Simulation summary

Crystal & Symmetry & Case & Method & Remark & Net magnetic moment [μB per atom] \\
\hline
Mn$_2$La$_2$O$_3$Te$_2$ & I4/mmm & -1.6% (100) biaxial strain & TPSS & - & 0.00 \\
NiRhP & F$\bar{4}$3m & in the CuNiP lattice & OFR2 & - & 0.00 \\
AuCuBa$_2$O$_4$ & P4/mmm & -3% (100) biaxial strain & hybrid DFT (HSE06) & doubtful: the cells may be in different spin or electronic states, so their differences needn't come from the stated change & 0.05 \\
PbIrRuO$_6$ & P312 & pressurized to 8 GPa & DFT (LDA) & - & 0.00 \\
ZnPt$_2$Fe & P4/mmm & - & optB88-vdW & - & 0.85 \\
CoFe$_7$N$_2$ & I4/mmm & - & DFT (PBEsol) & doubtful: two programs disagree under PBEsol & 1.48 \\
AuCrLu$_2$C & P4/mmm & pressurized to 4 GPa & DFT (PBEsol) & - & 0.43 \\
FeInLa$_2$O$_6$ & R$\bar{3}$ & - & r2SCAN+rVV10 & not the ground state & 0.50 \\
GdNaSe$_2$ & R$\bar{3}$m & -2.4% (0001) biaxial strain & mTASK & - & 1.75 \\
CrBa$_2$SbO$_6$ & Fm$\bar{3}$m & (111) in-plane biaxial strain of +1.5%, no out-of-plane cell relaxation & DFT (r2SCAN) & - & 0.30 \\
PdIrBaO$_6$ & P312 & -2.4% (0001) biaxial strain & DFT (PBEsol) & - & 0.32 \\
Ga$_2$InNi$_3$Fe$_3$Nb$_3$ & Imm2 & - & hybrid DFT (HSE06) & - & 0.56 \\
RbOsF6 & R-3m & on the lattice of CsOsF6 & HSE12 & - & 0.38 \\
PbNiCu$_2$O$_4$ & P2/m & - & PBEsol+SOC & not the ground state & 0.25 \\
PdFe$_2$Pt & P4/mmm & - & vdW-DF-cx & - & 1.65 \\
CuRb$_2$Br$_3$Cl & Amm2 & - & r2SCAN+rVV10 & not the ground state & 0.14 \\
monoclinic MgMn₃SeSTe₂ & Pm, #6 & in the unit cell of MgCd₃SeSTe₂ & HSEsol & - & 1.88 \\
AlRuBa$_2$O$_6$ & Fm$\bar{3}$m & +1.5% [110]/[001] shear strain & v2-sregTM & not the ground state & 0.30 \\
CuAgF$_6$ & P312 & +2.4% [11$\bar{2}$0]/[1$\bar{1}$00] shear strain & SCAN+rVV10 & - & 0.00 \\
Cu$_2$RhPt & Fm$\bar{3}$m & - & TM & - & 0.31 \\
Al$_6$NbMo & C2/m & - & TM & - & 0.07 \\
PbVO$_2$ & R$\bar{3}$m & +1% strain applied along the [11$\bar{2}$0] axis & BEEF-vdW & - & 0.45 \\
NiCo$_3$Fe$_8$ & C2/m & - & HSE12s & - & 2.76 \\
Ba2LaRuO6 & R-3 & - & DFT (PBEsol) & not the ground state & 0.30 \\
CdMgEu$_{10}$ & I4/mmm & - & DFT (r2SCAN) & - & 6.49 \\
Mn$_7$Pd & Fm$\bar{3}$m & - & DFT (r2SCAN) & doubtful: the cells may be in different spin or electronic states, so their differences needn't come from the stated change & 3.45 \\
Mn$_3$Ta$_2$Si & R$\bar{3}$m & - & OFR2 & - & 0.51 \\
D022 Pd$_3$V & I4/mmm & +4.5% [100]/[001] shear strain & hybrid DFT (HSE06) & doubtful: the cell isn't fully relaxed & 0.51 \\
PtNiPd$_8$ & Cmmm & - & DFT (r2SCAN) & doubtful & 0.42 \\
CoC$_2$N$_2$S$_2$ & P$\bar{1}$ & - & LDA+U & - & 0.00 \\
CuSiSO2 & Pmc21 & at 4 GPa & hybrid DFT (HSE06) & doubtful & 0.20 \\
GaCdCrF$_6$ & P312 & - & LDA+U & doubtful: it relaxed to a cell whose proportions differ from the given one's by over 8% & 0.33 \\